Simulation summary

We ran an optimally tuned hybrid (PBE-based) on MgWO4 in Cmmm and found that its optimally tuned α$_{SR}$ is 23.3 % and its quadratic spread of the Wannier function used to tune the functional is 1.13 Å².